DFT results

In experiments on unstrained PtNi3 (Cu3Au type, Pm-3m), the saturation moment per atom is 0.415 μB (0 K, ordered state).
Q: What does DFT (PBEsol) give for L12 PtNi3 [Pm-3m] (on the lattice of PtCu3)?
A: The magnetic moment per atom is 0.6 μB per atom.

Q: What does DFT (PBEsol) give for Sr2TiVO6 [P4/mmm] (+1.5% shear strain between [100] and [001])?
A: The magnetic moment per atom is 0.1 μB per atom.

Q: What does DFT (PBEsol) give for a nanosheet of ordered VS0.5Se1.5 (on the lattice of W2SSe3)?
A: The magnetic moment per atom is 0.3 μB per atom.

Q: What does DFT (PBE) give for Cr2MoO9 [P-3m1]?
A: The magnetic moment per atom is 0.0 μB per atom.

Q: What does DFT (PBE) give for hexagonal Ta4NiC3 [P6_3/mmc, #194]?
A: The magnetic moment per atom is 0.0 μB per atom.

Q: What does DFT (PBEsol) give for Fe2BiAsO6 [R3] (+3% biaxial strain in the (0001) plane)?
A: The magnetic moment per atom is 0.6 μB per atom.

Q: What does DFT (PBE) give for hexagonal LaNi3Pb2 [P6/mmm, #191] (on the lattice of LaRu3Pb2) (remark: doubtful)?
A: The magnetic moment per atom is 0.0 μB per atom.

Q: What does PBE+U give for monoclinic Ca7CoPt2O12 [C2, #5]?
A: The magnetic moment per atom is 0.1 μB per atom.

Q: What does revTPSS give for β-copper(II) diphosphate [C2/m, #12] (+1% biaxial strain in the (100) plane) (remark: not the ground state)?
A: The magnetic moment per atom is 0.2 μB per atom.

Q: What does DFT (PBE) give for rhombohedral ZrCr3N4 [R-3m, #166] (remark: doubtful)?
A: The magnetic moment per atom is 1.0 μB per atom.

Q: What does r2SCAN meta-GGA give for rhombohedral Ca3Co3B4O12 [R3, #146]?
A: The magnetic moment per atom is 0.1 μB per atom.

Task: estimate the vdW-DF-C09 result for PtCoAl2 [P4/mmm].
Answer: magnetic moment per atom 0.2 μB per atom